DFT results

CuMg<sub>2</sub>AlS<sub>4</sub> in I-4, no. 82; GGA-PBEsol; ε<sub>s</sub> 7.6
Cu<sub>2</sub>ZnGeTe<sub>2</sub>Se<sub>2</sub> in P1, no. 1; GGA-PBEsol; wavenumber of the lowest-lying optical phonon at the Brillouin zone centre (negative if imaginary) 56.79 cm⁻¹
MgCu2GeTe2Se2 in Fmm2; AM05; formation energy from the elements -0.26 eV per atom
K4Ca2Cd2Bi3Sb in Fmm2; LDA; calculated electronic band gap 0.43 eV
SnGeO2 in P4mm; RPA@r2SCAN (remark: doubtful: the cell and its end members may not have kept one structure); ΔE<sub>mix</sub> vs. P4/nmm SnO and P4/nmm GeO 18.51 meV per atom
IrAg<sub>3</sub> in Cmmm, no. 65, in the IrRh<sub>3</sub> lattice; HSE; calculated electronic band gap 0.00 eV
RbIn<sub>4</sub>I<sub>5</sub> in I4/m, no. 87, +1.5% (001) biaxial strain; PBE0+SOC; calculated electronic band gap 3.08 eV
PtRhAl<sub>2</sub> in I-4m2, no. 119; r²SCAN; density ρ 10.38 g/cm3; avg. NN distance r<sub>NN</sub> 2.562 Å; unit cell dimension a 3.623 Å; c-axis length 8.580 Å; mean distance between the rhodium site and the 12 closest atoms 2.725 Å